DFT results

HfTe2 in P-3m1; DFT (LDA); density of states within about 0.2 eV of the Fermi level: 0.307 states/eV per atom; mean Fermi velocity: 5.194 10⁵ m/s